First-principles data

GGA-PBE predicts that monoclinic Hf2TaTiSi8 [Pm] has a density of electronic states g(E) within roughly 0.4 eV on either side of the Fermi level of 0.344 states/eV per atom. rev-vdW-DF2 predicts that a Sb_Te center (next to 3 Mo) in hexagonal TiMoTe4 [P-6m2] (dopant: Sb, 6.25%) has an a of 3.650 Å, a c lattice constant of 13.61 Å, a mean dopant-site bond length (CN = 3) of 2.764 Å and a change in cell volume per atom of -0.587 %. PBE+D3(BJ) predicts that spinel HgIn2S4 has a directional harmonic mean hole mass ⟨1/mh*⟩⁻¹ of 0.807 m0. r²SCAN predicts that a W_Zr center in cubic Zr4Co7Si6 [Im-3m] (1 out of 8) has an a of 7.662 Å, a mean dopant-site bond length (CN = 12) of 2.692 Å and a change in cell volume per atom of -1.210 %. GGA-PBE gives the (1 1 0) facet of cubic BAs (film thickness 15.3 Å) an electron affinity (EA) of 4.8 eV. PBE+D3(BJ) gives trigonal HfTeSe [P3m1] a density of electronic states g(E) within roughly 0.4 eV on either side of the Fermi level of 0.222 states/eV per atom. GGA-PBEsol predicts that the (0 1 0) facet of orthorhombic Ga2AlPAs2 [Imm2] (film thickness 6.0 Å) (remark: doubtful: it includes the strain energy of another functional's geometry) has an E_surf of 0.8 J/m^2. GGA-PBE gives orthorhombic ordered Ge0.25Sn0.25Si0.5O2 [Immm] a cell volume per atom of 10 Å^3/atom. Experimentally, ZnO (P63mc) has an electron affinity of 4.17 eV (from conduction band minimum versus vacuum). TPSS predicts that the (1 1 0) facet of B3 ZnO (film thickness 9.7 Å) has an electron affinity (EA) of 4.6 eV. r²SCAN predicts that the (11-20) facet of rhombohedral Ga2SbBi [R3m] (film thickness 6.7 Å) has an IP of 4.5 eV. GGA-PBE predicts that a neutral Va_C center (site 2 of 2) in rhombohedral Si3C2 [R-3m] (40-site supercell) has a density of electronic states g(E) within roughly 0.4 eV on either side of the Fermi level of 0.208 states/eV per atom. vdW-DF predicts that a Ge_P center (4-fold site) in rhombohedral InBP2 [R3m] (1 out of 14) has a density of electronic states g(E) within roughly 0.4 eV on either side of the Fermi level of 0.185 states/eV per atom.